At the HSE06-D3(BJ)//r²SCAN+rVV10 with a CCSD(T) cluster correction level, the etch step (*O)3Si(OH) + HF(g) + H2O(g) → (*O)3SiF + H2O(g) + H2O(g) (HF replacing OH, with H2O as the proton's relay) on amorphous SiO₂ carrying 2.1 O-bound trimethylsilyl groups and 2.1 OH on each square nanometer (Si site, reactant r(Si-O) = 1.60, 1.61, 1.62, 1.65 Å, rupture of the 1.62 Å bond, A_cell = 1.45 nm²) (remark: not checked against measurements; one patch of a glass that a learned potential made; one site of one small amorphous model) shows a total adsorption energy of the two co-adsorbed reactants (negative for exothermic adsorption) of -1.00 eV, an energy of the separated products relative to the separated reactants of -0.01 eV, an energy of reaction from infinitely separated reactants to surface-bound products prior to desorption of -1.06 eV and a ΔE_des for removal of both gas-phase products of 1.05 eV.